1. atomic bromine adsorbed on Al3Sc(111) exposing both Al and Sc atoms: rev-vdW-DF2 d_min(Br–Sc), adsorbate Br to surface Sc 2.66 Å, d_min(Br–Al), adsorbate Br to surface Al 2.80 Å